Relaxed structures from a DFT study of an N vacancy near the interface of Al2O3 on Al0.25Ga0.75N(0001)

They can include metastable forms and reference structures, such as a clean host or a free molecule. Learned potentials proposed many of the starting structures, and made any amorphous part.

A periodic cell (Al71Ga56H4N74O79, charge +3), relaxed in r2SCAN:
284
Lattice="11.4785 0 0 -0.4415 11.47 0 -0.3357 -0.4538 23.5157" pbc="T T T"
N 3.494 0.887 0.01
N 5.579 3.177 0.048
N 0.798 10.12 0.049
N 8.713 2.4 0.138
N 2.543 3.985 0.09
N 10.922 4.791 0.076
N 7.843 5.493 0.067
N 0.354 1.698 0.184
N 4.727 6.282 0.171
N 6.915 8.594 0.183
N 3.957 9.35 0.227
N 6.536 0.173 0.303
N 10.012 7.848 0.313
N 9.11 10.926 0.324
N 1.729 7.088 0.49
Al 5.176 1.463 0.708
Ga 2.188 2.166 0.691
Ga 10.452 3.001 0.715
Ga 7.344 3.717 0.663
Ga 4.331 4.462 0.733
Ga 1.183 5.131 0.736
Ga 2.57 10.632 0.729
Ga 9.561 5.998 0.781
Ga 6.552 6.761 0.754
Al 3.589 7.606 0.785
Ga 0.257 8.453 0.807
Al 5.673 9.855 0.83
Ga 10.941 11.369 0.783
Al 8.277 0.725 0.858
Ga 8.645 9.107 0.881
Al 1.681 7.047 2.628
N 8.236 0.685 2.746
N 5.165 1.395 2.666
N 2.149 2.169 2.688
N 10.507 2.974 2.689
N 7.393 3.728 2.681
N 4.307 4.495 2.716
N 1.226 5.27 2.737
N 6.523 6.797 2.728
N 3.442 7.573 2.701
N 5.656 9.899 2.732
N 2.546 10.666 2.712
N 10.944 11.378 2.741
N 9.614 6.017 2.756
N 0.37 8.327 2.791
N 8.719 9.094 2.811
Al 6.499 0.193 3.315
Al 3.443 0.935 3.312
Ga 0.359 1.708 3.324
Ga 8.723 2.475 3.328
Ga 5.636 3.192 3.296
Ga 2.555 3.966 3.307
Ga 10.933 4.743 3.344
Ga 7.83 5.495 3.333
Ga 4.762 6.271 3.313
Ga 3.873 9.382 3.305
Ga 10.049 7.804 3.35
Ga 6.941 8.581 3.374
Ga 0.807 10.135 3.366
Ga 9.154 10.899 3.369
N 6.517 0.193 5.224
N 3.406 0.884 5.242
N 0.31 1.745 5.3
N 8.764 2.471 5.296
N 5.634 3.22 5.267
N 2.553 3.973 5.277
N 10.908 4.703 5.324
N 7.827 5.535 5.298
N 4.806 6.3 5.288
N 10.009 7.834 5.318
N 6.964 8.559 5.341
N 3.833 9.401 5.273
N 0.821 10.15 5.328
N 9.166 10.839 5.336
Ga 8.275 0.686 5.926
Ga 5.176 1.438 5.902
Al 10.455 2.925 5.948
Ga 7.405 3.727 5.916
Ga 4.329 4.492 5.909
Ga 9.591 6.019 5.944
Al 6.577 6.791 5.905
Al 8.677 9.106 5.926
Ga 5.669 9.916 5.917
Al 2.55 10.639 5.941
Ga 11.351 -0.021 5.966
Ga 2.11 2.134 5.951
Ga 3.8 7.695 6.026
Ga 1.127 4.865 6.091
Ga 0.058 8.61 6.067
N 5.158 1.442 7.846
N 4.269 4.49 7.834
N 6.529 6.804 7.786
N 8.753 9.092 7.815
N 2.564 10.606 7.827
N -0.06 -0.051 7.914
N 8.282 0.7 7.879
N 2.057 2.229 7.917
N 10.495 2.905 7.852
N 7.439 3.696 7.864
N 1.248 5.21 7.937
N 9.614 6.009 7.869
N 3.434 7.62 7.862
N 0.339 8.317 7.89
N 5.578 9.872 7.852
Ga 6.501 0.196 8.52
Ga 3.403 0.927 8.535
Al 8.741 2.44 8.479
Ga 5.637 3.223 8.457
Al 2.6 3.945 8.527
Ga 7.829 5.512 8.49
Ga 4.781 6.266 8.455
Ga 1.675 7.049 8.511
Ga 6.958 8.616 8.46
Al 3.857 9.406 8.508
Ga 9.187 10.882 8.52
Al 0.327 1.69 8.567
Ga 10.86 4.706 8.563
Ga 10.019 7.779 8.554
Ga 0.817 10.128 8.584
N 4.767 6.277 10.346
N 8.779 2.461 10.353
N 5.605 3.268 10.379
N 2.656 3.977 10.406
N 7.811 5.534 10.424
N 6.937 8.695 10.378
N 3.853 9.411 10.377
N 6.456 0.203 10.467
N 3.365 0.89 10.488
N 0.303 1.68 10.499
N 10.876 4.693 10.498
N 1.692 7.029 10.454
N 10.06 7.757 10.47
N 0.849 10.043 10.514
N 9.214 10.879 10.451
Ga 7.408 3.709 10.939
Ga 1.239 5.2 10.917
Al 4.39 4.556 11.016
Ga 6.506 6.862 10.989
Ga 3.494 7.596 11
Ga 8.741 9.11 11.033
Al 5.598 9.907 11.014
Ga 8.276 0.68 11.086
Ga 5.123 1.514 11.057
Ga 2.08 2.224 11.104
Al 10.456 2.92 11.076
Al 2.553 10.6 11.139
Ga -0.069 -0.184 11.216
Ga 9.534 6.007 11.212
Ga 0.338 8.255 11.172
H 8.307 0.656 12.616
O 1.18 5.005 12.731
O 6.605 7.352 12.738
O 5.332 9.908 12.741
O 7.341 3.356 12.758
O 4.765 4.774 12.755
O 3.871 7.47 12.788
O 9.075 8.952 12.837
O 4.725 2.038 12.853
O 10.406 2.981 12.885
O 2.59 10.781 12.916
O 1.865 2.436 13
O 9.003 6.101 13.018
O 0.246 7.87 13.046
O -0.242 10.724 12.997
Al 5.696 3.39 13.645
Al 8.161 7.644 13.588
Al 0.504 3.588 13.698
Al 5.325 8.294 13.72
Al 8.759 2.85 13.776
Al 3.998 6.024 13.824
Al 0.851 6.38 13.81
Al 4.165 10.742 13.851
Al 3.311 2.18 14.008
Al 10.578 9.187 13.981
Al 1.143 11.157 14.206
O 8.693 1.273 14.625
O -0.352 5.333 14.594
O 2.417 6.17 14.672
O 5.552 0.41 14.82
O 4.146 3.563 14.841
Al 9.345 5.697 14.812
O 6.971 8.565 14.77
O 5.112 6.777 14.928
O 4.241 9.306 14.873
O 3.104 0.687 14.996
O 9.622 7.596 14.989
O 0.443 0.799 15.077
O 6.699 2.917 15.091
O 9.04 3.949 15.074
O 0.747 9.638 15.121
O 9.477 10.191 15.134
Al 10.168 0.446 15.278
Al 7.052 1.088 15.449
O 0.878 3.356 15.421
O 7.538 5.858 15.519
Al 8.001 9.554 15.866
Al 6.519 7.233 16.027
Al 7.505 4.146 16.189
Al -0.104 4.746 16.345
Al 4.52 0.761 16.36
Al 2.362 6.362 16.44
O 7.27 11.023 16.429
Al 0.555 1.935 16.564
Al 4.349 3.878 16.587
Al 4.037 9.035 16.563
O 10.312 1.295 16.794
O 9.756 5.693 16.826
O 2.525 8.108 16.753
Al 0.997 9.114 16.778
O 0.737 6.164 16.873
Al 9.659 7.475 16.912
O 6.148 1.355 17.047
O 7.998 8.169 16.992
O 3.809 2.279 17.116
O 5.928 4.447 17.22
O 5.314 7.95 17.233
O 3.265 5.121 17.315
O 10.814 8.781 17.305
O 3.956 10.667 17.303
O -0.203 3.427 17.57
O 8.483 3.714 17.681
Al 7.155 0.308 17.948
O 1.518 1.35 18.013
Al 9.601 2.393 17.964
O 1.575 9.815 18.367
Al 9.079 5.256 18.563
O 8.48 1.118 18.671
Al 3.252 2.232 18.789
O 9.734 7.109 18.881
Al 5.069 7.585 18.949
Al 5.89 4.549 19.034
Al 10.281 9.223 18.967
Al 1.523 -0.076 19.099
O 5.901 10.711 19.095
Al 2.92 5.229 19.241
O 8.688 10.025 19.227
Al 4.088 10.58 19.208
O -0.628 10.932 19.18
Al 0.281 3.347 19.339
O 2.11 3.591 19.252
O 4.648 5.923 19.341
O 3.747 8.735 19.297
O 1.681 6.569 19.357
O 3.4 0.534 19.475
O 10.55 2.065 19.491
O 4.788 3.192 19.514
Al 1.947 8.371 19.52
Al 9.847 0.395 19.563
O 10.634 4.834 19.554
O 7.519 5.136 19.571
Al -0.172 6.584 19.7
Al 7.107 9.607 19.716
O 6.501 8.01 19.809
O 0.119 8.445 19.957
O 1.584 -0.339 21.021
O 6.695 1.955 21.221
O 0.535 3.497 21.233
O 3.021 5.056 21.182
O 3.992 10.544 21.192
O 9.299 0.529 21.297
O 3.419 2.202 21.434
Al 5.222 2.839 21.369
O 5.793 4.654 21.424
O 2.039 8.577 21.361
Al 3.189 0.381 21.52
O 8.908 3.759 21.462
Al 7.579 5.04 21.483
O 10.847 6.305 21.483
O 7.226 9.675 21.498
Al 10.572 4.464 21.631
O 8.013 6.832 21.607
O 4.826 7.559 21.604
O 10.02 9.197 21.634
Al 0.465 9.524 21.591
Al 8.32 2.027 21.741
Al 2.24 3.544 21.697
Al 6.623 7.991 21.734
Al 4.477 5.807 21.795
Al 3.675 8.929 21.857
Al 9.619 7.46 21.985
Al 8.74 10.395 22.009
H 0.01 1.221 22.676
H 6.225 -0.291 22.791
H 1.329 6.654 22.98

A periodic cell (Al71Ga56H4N74O79, charge +3), relaxed in HSE06:
284
Lattice="11.4785 0 0 -0.4415 11.47 0 -0.3357 -0.4538 23.5157" pbc="T T T"
N 3.492 0.885 0.01
N 8.713 2.399 0.145
N 5.577 3.177 0.055
N 2.542 3.982 0.087
N 10.923 4.788 0.079
N 7.841 5.492 0.072
N 0.797 10.119 0.052
N 0.354 1.697 0.192
N 4.726 6.282 0.175
N 6.912 8.594 0.186
N 3.954 9.35 0.226
N 6.534 0.172 0.309
N 10.01 7.847 0.313
N 9.11 10.925 0.323
N 1.727 7.087 0.495
Al 5.173 1.462 0.71
Ga 2.189 2.165 0.692
Ga 10.452 3 0.72
Ga 7.342 3.716 0.665
Ga 4.326 4.461 0.733
Ga 1.184 5.129 0.734
Ga 2.569 10.631 0.729
Ga 9.561 5.996 0.779
Ga 6.55 6.76 0.754
Al 3.591 7.606 0.788
Ga 0.255 8.453 0.807
Al 5.671 9.854 0.832
Ga 10.94 11.369 0.785
Al 8.276 0.723 0.86
Ga 8.643 9.108 0.879
Al 1.681 7.047 2.617
N 8.237 0.683 2.748
N 5.163 1.395 2.668
N 2.148 2.17 2.69
N 10.506 2.974 2.693
N 7.391 3.727 2.683
N 4.305 4.495 2.718
N 1.227 5.27 2.734
N 6.522 6.797 2.729
N 3.44 7.573 2.702
N 5.654 9.897 2.733
N 2.545 10.664 2.712
N 10.943 11.376 2.744
N 9.614 6.016 2.756
N 0.37 8.325 2.789
N 8.718 9.092 2.81
Al 6.498 0.192 3.312
Al 3.441 0.932 3.312
Ga 0.358 1.707 3.324
Ga 8.722 2.474 3.326
Ga 5.634 3.192 3.295
Ga 2.554 3.967 3.309
Ga 10.933 4.744 3.344
Ga 7.829 5.495 3.33
Ga 4.761 6.271 3.312
Ga 10.048 7.803 3.349
Ga 3.87 9.383 3.305
Ga 6.941 8.58 3.372
Ga 0.806 10.133 3.366
Ga 9.153 10.896 3.369
N 6.517 0.194 5.222
N 3.406 0.881 5.242
N 0.31 1.747 5.3
N 8.762 2.471 5.295
N 5.632 3.221 5.267
N 2.551 3.971 5.279
N 10.908 4.703 5.324
N 7.828 5.534 5.297
N 4.805 6.3 5.289
N 10.008 7.835 5.318
N 6.96 8.559 5.339
N 3.833 9.399 5.273
N 0.818 10.15 5.329
N 9.167 10.839 5.336
Ga 8.275 0.686 5.923
Ga 5.176 1.438 5.897
Ga 2.11 2.132 5.948
Al 10.451 2.925 5.943
Ga 7.403 3.727 5.913
Ga 4.327 4.492 5.908
Ga 9.591 6.019 5.944
Al 6.579 6.788 5.903
Al 8.673 9.105 5.924
Ga 5.667 9.92 5.911
Al 2.549 10.637 5.939
Ga 11.351 -0.016 5.965
Ga 3.818 7.7 6.033
Ga 1.122 4.845 6.098
Ga 0.043 8.623 6.073
N 5.156 1.442 7.843
N 10.495 2.907 7.848
N 4.267 4.491 7.833
N 6.526 6.803 7.784
N 8.752 9.093 7.813
N 5.577 9.873 7.847
N 2.562 10.606 7.826
N -0.06 -0.051 7.912
N 8.281 0.7 7.875
N 2.056 2.229 7.913
N 7.435 3.698 7.86
N 1.246 5.21 7.937
N 9.614 6.009 7.868
N 3.434 7.619 7.861
N 0.338 8.318 7.888
Ga 6.499 0.196 8.516
Ga 3.402 0.927 8.531
Al 8.739 2.442 8.471
Ga 5.634 3.222 8.454
Al 2.598 3.946 8.527
Ga 7.829 5.512 8.486
Ga 4.78 6.264 8.455
Ga 1.674 7.05 8.509
Ga 6.955 8.617 8.453
Al 3.857 9.407 8.504
Ga 9.186 10.885 8.516
Al 0.325 1.691 8.564
Ga 10.859 4.705 8.562
Ga 10.018 7.779 8.552
Ga 0.818 10.127 8.583
N 8.777 2.467 10.343
N 4.768 6.276 10.347
N 5.603 3.268 10.375
N 2.653 3.977 10.406
N 7.809 5.535 10.42
N 6.936 8.697 10.372
N 3.851 9.411 10.372
N 9.215 10.879 10.447
N 6.457 0.205 10.462
N 3.363 0.891 10.482
N 0.302 1.68 10.498
N 10.874 4.696 10.494
N 1.692 7.027 10.451
N 10.059 7.757 10.466
N 0.848 10.041 10.512
Ga 7.404 3.711 10.935
Ga 1.236 5.199 10.916
Ga 5.122 1.513 11.05
Al 4.389 4.554 11.016
Ga 6.506 6.865 10.986
Ga 3.495 7.596 10.994
Ga 8.741 9.111 11.029
Al 5.596 9.909 11.009
Ga 8.279 0.686 11.071
Ga 2.079 2.224 11.102
Al 10.453 2.923 11.07
Al 2.553 10.602 11.133
Ga -0.067 -0.185 11.213
Ga 9.53 6.009 11.208
Ga 0.338 8.252 11.17
H 8.32 0.689 12.607
O 1.169 5.002 12.728
O 6.611 7.365 12.732
O 5.324 9.914 12.736
O 4.727 2.031 12.845
O 7.335 3.355 12.751
O 4.755 4.767 12.76
O 3.881 7.475 12.779
O 9.081 8.952 12.832
O 10.401 2.982 12.879
O 2.587 10.782 12.91
O 1.87 2.437 12.999
O 9.001 6.109 13.015
O 0.249 7.865 13.043
O -0.238 10.723 12.995
Al 5.694 3.379 13.644
Al 8.166 7.648 13.585
Al 0.498 3.585 13.692
Al 5.329 8.303 13.714
Al 8.749 2.849 13.774
Al 4.007 6.038 13.815
Al 0.85 6.375 13.81
Al 4.157 10.746 13.852
Al 3.319 2.164 14
Al 10.582 9.187 13.976
Al 1.141 11.146 14.206
O 8.7 1.27 14.621
O -0.356 5.335 14.591
O 2.425 6.166 14.661
O 5.556 0.409 14.816
O 4.159 3.531 14.847
Al 9.342 5.7 14.809
O 6.977 8.567 14.765
O 5.118 6.788 14.919
O 4.247 9.31 14.87
O 3.115 0.669 14.985
O 9.615 7.597 14.988
O 0.451 0.79 15.086
O 6.714 2.912 15.083
O 9.036 3.954 15.065
O 0.744 9.629 15.12
O 9.485 10.193 15.127
Al 10.174 0.446 15.276
Al 7.059 1.081 15.442
O 0.854 3.35 15.416
O 7.537 5.859 15.529
Al 8.013 9.55 15.855
Al 6.523 7.241 16.019
Al 7.51 4.144 16.186
Al -0.109 4.743 16.338
Al 4.531 0.751 16.357
Al 2.368 6.35 16.431
O 7.281 11.018 16.418
Al 0.552 1.935 16.567
Al 4.354 3.858 16.591
Al 4.039 9.029 16.558
O 2.527 8.099 16.743
O 10.315 1.299 16.788
O 9.758 5.689 16.823
Al 0.995 9.096 16.773
O 0.744 6.157 16.853
Al 9.654 7.469 16.912
O 6.157 1.342 17.037
O 7.999 8.173 16.987
O 3.815 2.261 17.123
O 5.931 4.428 17.221
O 5.314 7.945 17.231
O 3.268 5.108 17.309
O 10.812 8.771 17.306
O 3.96 10.659 17.302
O -0.198 3.428 17.572
O 8.491 3.712 17.678
Al 7.164 0.295 17.936
O 1.516 1.351 18.021
Al 9.605 2.39 17.962
O 1.568 9.804 18.361
Al 9.082 5.248 18.563
O 8.486 1.108 18.66
Al 3.247 2.225 18.791
O 9.733 7.094 18.876
Al 5.067 7.585 18.948
Al 5.888 4.546 19.033
Al 10.288 9.226 18.965
Al 1.526 -0.084 19.097
O 5.905 10.705 19.088
Al 2.922 5.225 19.239
O 8.694 10.018 19.241
Al 4.09 10.573 19.203
O -0.628 10.933 19.181
Al 0.281 3.343 19.34
O 2.111 3.587 19.26
O 4.648 5.922 19.333
O 3.743 8.732 19.295
O 1.676 6.565 19.354
O 3.397 0.525 19.472
O 10.547 2.064 19.489
O 4.785 3.195 19.517
Al 1.942 8.367 19.52
Al 9.847 0.394 19.565
O 10.633 4.829 19.557
O 7.519 5.125 19.573
Al -0.178 6.578 19.701
Al 7.109 9.606 19.722
O 6.491 8.015 19.814
O 0.114 8.44 19.96
O 1.586 -0.347 21.018
O 6.695 1.969 21.23
O 0.535 3.498 21.232
O 3.026 5.053 21.179
O 3.99 10.539 21.188
O 9.292 0.529 21.297
O 3.42 2.196 21.431
Al 5.219 2.843 21.369
O 5.791 4.656 21.426
O 2.035 8.573 21.358
Al 3.189 0.374 21.518
O 8.907 3.758 21.471
Al 7.577 5.036 21.485
O 10.836 6.301 21.482
O 7.228 9.671 21.501
Al 10.571 4.462 21.631
O 8.006 6.831 21.61
O 4.822 7.556 21.607
O 10.022 9.194 21.641
Al 0.465 9.521 21.593
Al 2.242 3.541 21.689
Al 6.619 7.99 21.737
Al 8.317 2.028 21.75
Al 4.476 5.806 21.799
Al 3.671 8.927 21.854
Al 9.613 7.458 21.985
Al 8.74 10.393 22.007
H 0.009 1.222 22.687
H 6.224 -0.295 22.799
H 1.334 6.657 22.987

A periodic cell (Al71Ga56H4N74O79, charge +2, net moment 1 μB), relaxed in HSE06:
284
Lattice="11.4785 0 0 -0.4415 11.47 0 -0.3357 -0.4538 23.5157" pbc="T T T"
N 3.489 0.888 0.014
N 5.576 3.179 0.053
N 2.534 3.994 0.104
N 10.936 4.793 0.095
N 7.839 5.495 0.074
N 0.798 10.104 0.06
N 0.354 1.689 0.198
N 8.718 2.4 0.151
N 4.716 6.287 0.191
N 6.917 8.595 0.188
N 3.948 9.34 0.24
N 6.533 0.168 0.316
N 1.731 7.086 0.348
N 10.027 7.847 0.324
N 9.111 10.925 0.326
Al 5.172 1.461 0.716
Ga 2.183 2.175 0.703
Ga 10.465 3.005 0.73
Ga 7.344 3.717 0.673
Ga 4.323 4.463 0.744
Ga 1.205 5.211 0.743
Ga 2.566 10.631 0.737
Ga 9.564 5.998 0.786
Ga 6.543 6.764 0.763
Al 3.527 7.589 0.799
Ga 0.317 8.39 0.807
Al 5.667 9.845 0.843
Ga 10.946 11.353 0.793
Al 8.278 0.722 0.869
Ga 8.655 9.103 0.886
N 5.164 1.394 2.671
N 2.147 2.171 2.694
N 10.51 2.973 2.698
N 7.392 3.727 2.686
N 4.307 4.493 2.721
N 1.23 5.286 2.748
N 6.519 6.8 2.732
N 3.42 7.569 2.717
N 5.654 9.894 2.74
N 2.545 10.668 2.715
N 10.943 11.374 2.747
N 8.237 0.683 2.755
N 9.609 6.015 2.758
N 0.378 8.319 2.795
N 8.72 9.092 2.813
Al 1.683 7.047 2.977
Al 6.498 0.189 3.323
Al 3.44 0.935 3.321
Ga 0.358 1.703 3.336
Ga 8.725 2.475 3.338
Ga 5.636 3.191 3.304
Ga 2.555 3.965 3.32
Ga 7.826 5.498 3.34
Ga 4.763 6.27 3.326
Ga 3.87 9.387 3.32
Ga 10.929 4.743 3.356
Ga 10.046 7.802 3.359
Ga 6.945 8.581 3.386
Ga 0.807 10.135 3.377
Ga 9.155 10.895 3.379
N 6.515 0.184 5.23
N 3.4 0.892 5.247
N 0.31 1.732 5.304
N 8.773 2.476 5.303
N 5.635 3.218 5.27
N 2.544 3.981 5.283
N 10.918 4.711 5.328
N 7.813 5.542 5.302
N 4.788 6.309 5.294
N 10.026 7.833 5.321
N 6.976 8.561 5.346
N 3.828 9.39 5.281
N 0.822 10.133 5.332
N 9.168 10.839 5.339
Ga 8.278 0.684 5.923
Ga 5.174 1.433 5.898
Ga 2.097 2.163 5.949
Al 10.479 2.939 5.947
Ga 7.407 3.73 5.914
Ga 4.323 4.497 5.9
Ga 9.589 6.022 5.934
Al 6.55 6.802 5.907
Al 8.704 9.099 5.929
Ga 5.651 9.891 5.914
Al 2.549 10.639 5.933
Ga 11.364 -0.049 5.966
Ga 1.17 5.053 6.031
Ga 3.611 7.639 5.975
Ga 0.192 8.478 6.013
N 5.156 1.444 7.845
N 4.266 4.494 7.829
N 6.527 6.806 7.789
N 8.752 9.095 7.819
N 2.563 10.607 7.823
N -0.059 -0.05 7.915
N 8.282 0.703 7.877
N 2.056 2.23 7.917
N 10.496 2.907 7.852
N 7.435 3.7 7.863
N 1.247 5.221 7.932
N 9.614 6.011 7.863
N 3.429 7.62 7.865
N 0.343 8.316 7.891
N 5.579 9.875 7.852
Ga 5.63 3.228 8.447
Ga 4.771 6.279 8.437
Ga 6.957 8.618 8.448
Ga 6.499 0.195 8.509
Ga 3.399 0.926 8.522
Al 8.742 2.445 8.465
Al 2.587 3.956 8.506
Ga 10.876 4.71 8.538
Ga 7.832 5.517 8.478
Ga 1.675 7.052 8.516
Ga 10.031 7.785 8.534
Al 3.857 9.398 8.488
Ga 9.189 10.886 8.51
Al 0.327 1.691 8.556
Ga 0.813 10.117 8.564
N 8.777 2.47 10.341
N 4.767 6.279 10.339
N 5.602 3.27 10.373
N 2.652 3.98 10.397
N 7.809 5.537 10.417
N 6.937 8.699 10.371
N 3.852 9.413 10.367
N 9.215 10.882 10.447
N 6.458 0.207 10.461
N 3.364 0.893 10.479
N 0.302 1.682 10.496
N 10.874 4.699 10.484
N 1.692 7.029 10.466
N 10.06 7.759 10.459
N 0.849 10.043 10.506
Ga 7.404 3.714 10.927
Ga 1.235 5.2 10.908
Ga 5.122 1.515 11.04
Al 4.386 4.559 11.003
Ga 6.505 6.867 10.975
Ga 3.495 7.598 10.986
Ga 8.743 9.111 11.018
Al 5.595 9.91 10.999
Ga 8.279 0.688 11.065
Ga 2.081 2.228 11.088
Al 10.454 2.928 11.059
Al 2.553 10.603 11.123
Ga -0.064 -0.183 11.201
Ga 9.533 6.011 11.193
Ga 0.338 8.255 11.163
H 8.318 0.7 12.601
O 7.335 3.36 12.749
O 1.164 4.998 12.725
O 6.61 7.36 12.727
O 5.327 9.912 12.731
O 4.732 2.028 12.844
O 4.748 4.766 12.755
O 3.883 7.478 12.776
O 9.08 8.955 12.827
O 10.403 2.981 12.873
O 2.59 10.784 12.907
O 1.873 2.435 12.994
O 9.004 6.111 13.01
O 0.245 7.869 13.045
O -0.237 10.725 12.991
Al 5.693 3.381 13.637
Al 8.166 7.648 13.574
Al 0.502 3.577 13.683
Al 5.33 8.301 13.706
Al 8.752 2.849 13.763
Al 4.004 6.04 13.807
Al 0.846 6.374 13.801
Al 4.161 10.743 13.844
Al 3.322 2.163 13.992
Al 10.582 9.19 13.965
Al 1.142 11.149 14.199
O 8.7 1.274 14.62
O -0.359 5.342 14.592
O 2.422 6.168 14.655
O 5.555 0.406 14.815
O 4.158 3.53 14.845
Al 9.339 5.702 14.803
O 6.976 8.566 14.759
O 5.116 6.786 14.915
O 4.249 9.309 14.868
O 3.113 0.675 14.986
O 9.609 7.599 14.987
O 0.45 0.793 15.078
O 6.708 2.912 15.081
O 9.032 3.955 15.058
O 0.746 9.636 15.12
O 9.485 10.194 15.121
Al 10.174 0.446 15.27
Al 7.057 1.082 15.438
O 0.851 3.351 15.41
O 7.533 5.857 15.53
Al 8.015 9.547 15.848
Al 6.521 7.241 16.013
Al 7.508 4.142 16.184
Al -0.111 4.743 16.334
Al 4.529 0.752 16.355
Al 2.366 6.35 16.425
O 7.281 11.015 16.412
Al 0.553 1.934 16.563
Al 4.355 3.858 16.588
Al 4.037 9.029 16.556
O 2.524 8.1 16.737
O 10.316 1.295 16.785
O 9.756 5.689 16.821
Al 0.994 9.1 16.772
O 0.745 6.152 16.857
Al 9.652 7.469 16.91
O 6.159 1.339 17.035
O 7.996 8.174 16.983
O 3.818 2.262 17.126
O 5.932 4.423 17.224
O 5.315 7.946 17.227
O 3.27 5.11 17.3
O 10.811 8.773 17.304
O 3.958 10.66 17.3
O -0.2 3.423 17.566
O 8.492 3.709 17.674
Al 7.166 0.291 17.932
O 1.516 1.343 18.013
Al 9.609 2.389 17.958
O 1.566 9.804 18.361
Al 9.082 5.246 18.562
O 8.488 1.106 18.655
Al 3.252 2.229 18.797
O 9.73 7.1 18.868
Al 5.066 7.585 18.945
Al 5.888 4.546 19.038
Al 10.286 9.222 18.968
Al 1.524 -0.084 19.099
O 5.904 10.706 19.088
O 2.109 3.59 19.242
Al 2.923 5.224 19.24
O 8.69 10.018 19.235
Al 4.087 10.572 19.206
O -0.63 10.931 19.182
Al 0.279 3.352 19.339
O 4.648 5.922 19.32
O 3.741 8.733 19.282
O 1.678 6.565 19.355
O 3.397 0.525 19.474
O 10.55 2.065 19.487
O 4.785 3.195 19.523
O 10.635 4.833 19.538
Al 1.942 8.368 19.522
Al 9.846 0.395 19.566
O 7.521 5.122 19.575
Al -0.183 6.577 19.698
Al 7.108 9.606 19.724
O 6.489 8.016 19.815
O 0.113 8.437 19.959
O 1.584 -0.346 21.019
O 6.699 1.984 21.231
O 0.539 3.51 21.228
O 3.032 5.048 21.178
O 3.986 10.536 21.191
O 9.289 0.529 21.296
O 3.412 2.2 21.433
Al 5.218 2.85 21.386
O 5.788 4.667 21.429
O 2.039 8.581 21.352
Al 3.185 0.375 21.528
O 8.914 3.762 21.477
Al 7.578 5.04 21.495
O 10.822 6.297 21.471
O 7.228 9.673 21.501
O 8.008 6.836 21.612
O 4.819 7.557 21.608
O 10.02 9.196 21.638
Al 0.467 9.52 21.607
Al 2.24 3.548 21.715
Al 10.576 4.464 21.659
Al 6.618 7.991 21.745
Al 8.32 2.033 21.761
Al 4.47 5.809 21.823
Al 3.668 8.926 21.874
Al 9.616 7.46 22
Al 8.74 10.394 22.014
H 0.01 1.214 22.693
H 6.224 -0.301 22.806
H 1.361 6.661 22.84
